Simulation summary

With r2SCAN+U+rVV10, we obtain for Al2TiI4Br4 [C2/m] a mean Bader atomic volume of aluminum of 6.0 Å^3, a mean Bader atomic volume of titanium of 13.6 Å^3, a mean Bader atomic volume of iodine of 48.7 Å^3 and a mean Bader atomic volume of bromine of 40.5 Å^3.

With r2SCAN+rVV10, we obtain for Tb5CuBi3 [P-62m] a mean Bader atomic volume of terbium of 20.0 Å^3, a mean Bader atomic volume of copper of 22.0 Å^3 and a mean Bader atomic volume of bismuth of 38.2 Å^3.